Calculated properties

crystal	symmetry	functional	remark	result
RuCoNb	P6$_{3}$/mmc, no. 194	r2SCAN	metallic, and in good metals electrons carry most of the heat	Pugh's ratio B/G 2.29; longitudinal sound velocity v$_{L}$ 6.21 km/s; transverse speed of sound 3.26 km/s; average sound velocity 3.65 km/s; Debye temp. 454 K; minimum lattice thermal conductivity 1.2 W/(m·K)
Ba2YFe3O8	P4/mmm	HSE06	-	calculated band gap 2.46 eV
CrMgP$_{2}$O$_{7}$	C2, no. 5	HSE06	-	calculated smallest direct gap 4.20 eV
Ba2Ag2SbAs	P-6m2	r2SCAN+rVV10	-	shear modulus μ 31.3 GPa; modulus of elasticity 77.5 GPa; Poisson's coefficient ν 0.24; D$_{calc}$ 6.50 g/cm3; bulk modulus 46.9 GPa; elastic anisotropy (universal index) 0.28
Ru$_{3}$Hf$_{3}$Ge$_{2}$Si	P-62m, no. 189	r2SCAN	-	N(E$_{F}$) 0.38 per eV per atom
PdGeTe	F-43m, no. 216	r2SCAN	-	electronic density of states N(E$_{F}$) with SO coupling 0.13 per eV per atom
CsAgSe	Cmcm	r2SCAN+rVV10 shifted to the HSE06 gap	-	RI at 589 nm (along a) 1.93; refractive index n$_{b}$ at 589 nm 2.29; refractive index along the c axis at 589 nm 2.40
CrVP	P-62m, no. 189	r2SCAN	-	avg. Bader charge (V) 1.07 e; avg. Bader charge (Cr) 0.45 e; avg. Bader charge (P) -1.52 e
Pd$_{6}$LaSi$_{4}$	P-6m2, no. 187	r2SCAN	metallic, and in good metals electrons carry most of the heat	electronic thermal conductivity from the Wiedemann–Franz law at 300 K 23 W/(m·K); Pugh's ratio B/G 3.10; longitudinal sound velocity v$_{L}$ 5.26 km/s; transverse speed of sound 2.50 km/s; average sound velocity 2.81 km/s; Debye temp. 334 K; minimum lattice thermal conductivity 0.91 W/(m·K)
GaY$_{4}$SbN	Cmcm, no. 63	r2SCAN	-	electronic density of states N(E$_{F}$) with SO coupling 0.57 per eV per atom
Ti5TaCo6	Cmmm	r2SCAN	-	orbital-resolved DOS at E$_{F}$ for Ti 3d (eV⁻¹ per Ti atom) 0.88; orbital-resolved DOS at E$_{F}$ for Ta 5d (eV⁻¹ per Ta atom) 1.13; orbital-resolved DOS at E$_{F}$ for Co 3d (eV⁻¹ per Co atom) 0.25
Y2CrTiO6	P21/c	r2SCAN+U	-	electric field gradient V$_{zz}$ at Y -7.23 ×10²¹ V/m²; EFG asymmetry (Y) 0.30; electric field gradient V$_{zz}$ at Cr 1.14 ×10²¹ V/m²; EFG asymmetry (Cr) 0.67; Cr quadrupolar coupling constant C$_{Q}$ (absolute value) 4.15 MHz; position of the highest-frequency peak in the chromium NQR spectrum 2.22 MHz
Ga$_{2}$ScBa	P4/mmm, no. 123	r2SCAN	-	Sc quadrupolar coupling constant C$_{Q}$ (absolute value) 18.6 MHz; position of the highest-frequency peak in the scandium NQR spectrum 3.98 MHz; electric field gradient V$_{zz}$ at Ga -1.85 ×10²¹ V/m²; EFG asymmetry (Ga) 0.00; Ga quadrupolar coupling constant C$_{Q}$ (absolute value) 7.65 MHz; position of the highest-frequency peak in the gallium NQR spectrum 3.83 MHz
Ti2Pd4Pt	C2/m	r2SCAN	-	avg. Bader charge (Ti) 1.55 e; avg. Bader charge (Pd) -0.57 e; avg. Bader charge (Pt) -0.84 e
Na₂O₄ScY	#10	r2SCAN	-	distance to the convex hull 30 meV per atom; E$_{coh}$ 5.76 eV per atom; D$_{calc}$ 3.98 g/cm3
Ti2TaNb2B6	Cmmm	r2SCAN	-	optical reflectivity R at 450 nm 45 %; optical reflectivity R at 550 nm 48 %; optical reflectivity R at 633 nm 50 %; optical reflectivity R at 650 nm 51 %